When Ba2MnAs2 (Ibam) is calculated with r2SCAN+rVV10, the u_rms(As) along a at 298 K is 0.115 Å, the root-mean-square displacement of arsenic atoms along b at 298 K is 0.106 Å and the 298 K rms displacement ⟨u_c²⟩^(1/2) of arsenic atoms is 0.099 Å.